Computed values

Task: estimate the HSE06 hybrid DFT result for Be on Al's site next to Ge on Al's site in wurtzite AlN in P63mc (charge +1, spin 1/2, about C1 symmetry, nucleus: N with 3 Al at 1.88 to 1.89 Å, with the most spin).
Answer: smallest-magnitude principal value of the ¹⁴N hyperfine tensor -13.1 MHz, ¹⁴N HFC principal value A_ii (second largest in magnitude) -13.1 MHz, ¹⁴N HFC tensor principal value of greatest magnitude 92.9 MHz and core-polarization contribution to the ¹⁴N isotropic hyperfine coupling constant -35.1 MHz

Q: What does HSE06 hybrid DFT give for N on B's site next to a vacancy of B in h-BN in P63/mmc (at the measured lattice, charge +1, spin 1, about C2v symmetry, nucleus: N with 2 N at 1.36 to 1.39 Å, part of the defect and with the most spin, mean of 2 alike)?
A: The smallest-magnitude principal value of the ¹⁴N hyperfine tensor is -0.06 MHz, the ¹⁴N HFC principal value A_ii (second largest in magnitude) is 0.46 MHz, the ¹⁴N HFC tensor principal value of greatest magnitude is 54.8 MHz and the core-polarization contribution to the ¹⁴N isotropic hyperfine coupling constant is -18.1 MHz.

Task: estimate the HSE06 hybrid DFT result for manganese on the gallium site neighboring a gallium vacancy in GaN (charge +2, spin 5/2, about Cs symmetry, nucleus: N with 3 Ga at 1.93 Å, 3.89 Å from the atom with the most spin, mean of 2 alike) (remark: a state with opposed spins is lower; the ground state is unsure).
Answer: smallest-magnitude principal value of the ¹⁴N hyperfine tensor -0.92 MHz, ¹⁴N HFC principal value A_ii (second largest in magnitude) -1.00 MHz, ¹⁴N HFC tensor principal value of greatest magnitude 22.6 MHz and core-polarization contribution to the ¹⁴N isotropic hyperfine coupling constant -8.00 MHz